Calculated properties

Calculations on the SrBi2O4 (100) [C2/m]/InAs (110) [F-43m] interface with r²SCAN+rVV10 yield a W_sep of 0.451 J m⁻², a shortest interfacial contact distance of 2.28 angstrom and an interfacial dipole shift of -1.88 eV. With r²SCAN+rVV10 with HSE06 band edges, we obtain for the LiI (100) [Fm-3m]/InGaO3 (11-20) [P6_3/mmc] interface a valence band offset of LiI with respect to InGaO3 of 1.34 eV and a conduction band offset of LiI with respect to InGaO3 of 3.01 eV. With r²SCAN+rVV10 with HSE06 band edges, we obtain for F-43m ZnS(110) on Pnma GdAlO3(001) (remark: 4f levels left out) a valence band offset of ZnS with respect to GdAlO3 of 1.81 eV and a conduction band offset of ZnS with respect to GdAlO3 of -1.62 eV. With r²SCAN+rVV10 with HSE06 band edges, we obtain for the Ba2ZnAs2 (110) [Ibam]/As2Te3 (001) [C2/m] interface a valence band offset of Ba2ZnAs2 with respect to As2Te3 of 0.381 eV and a conduction band offset of Ba2ZnAs2 with respect to As2Te3 of 0.832 eV. Calculations on β-iron disilicide with evGW0 yield a theoretical bandgap energy of 0.94 eV. In experiments on it, the band gap is 0.85 eV (orthorhombic β, 298 K, direct). Calculations on the Cr (110)/Li2O (110) (antifluorite structure) interface with r²SCAN+rVV10 (remark: this method failed a lab check: a work of adhesion's change between two substrates) yield a W_sep of 1.73 J m⁻², a work of adhesion (lesser of the work of separation and twice the metal surface energy) of 1.73 J m⁻² and a Young–Dupré contact angle of 117 deg. With r²SCAN+rVV10 with HSE06 band edges, we obtain for the ZnTe (110) [F-43m]/ZnGa2O4 (110) [Fd-3m] interface a valence band offset of ZnTe with respect to ZnGa2O4 of 3.18 eV and a conduction band offset of ZnTe with respect to ZnGa2O4 of 0.793 eV. Calculations on Bi2Ba2O5 (P2_1/c) with DFT-HSE06 yield a theoretical minimum direct energy gap of 3.00 eV and a theoretical energy gap including spin-orbit interaction of 2.81 eV. Calculations on I-42d MgGeP2(101) on P63/mmc Na3As(10-10) with r²SCAN+rVV10 yield a W_sep of 0.781 J m⁻², a shortest interfacial contact distance of 2.39 angstrom and an interfacial dipole shift of 1.57 eV. Calculations on the NaLuS2 (10-11) [R-3m]/Bi2O2Se (101) [I4/mmm] interface, lattice match 2 with r²SCAN+rVV10 yield a W_sep of 0.559 J m⁻², a shortest interfacial contact distance of 2.26 angstrom and an interfacial dipole shift of -0.00789 eV. With r²SCAN+rVV10, we obtain for the Ru (0001)/BaO-terminated BaZrO3 (001) (cubic perovskite structure) interface (remark: this method failed a lab check: a work of adhesion's change between two substrates) a W_sep of 0.820 J m⁻², a work of adhesion (lesser of the work of separation and twice the metal surface energy) of 0.821 J m⁻² and a Young–Dupré contact angle of 138 deg. With r²SCAN+rVV10 with HSE06 band edges, we obtain for I4/mmm Dy2O2Te(102) on Pnma Ca2Ge(001) (remark: 4f levels left out) a valence band offset of Dy2O2Te with respect to Ca2Ge of -1.62 eV and a conduction band offset of Dy2O2Te with respect to Ca2Ge of -0.642 eV.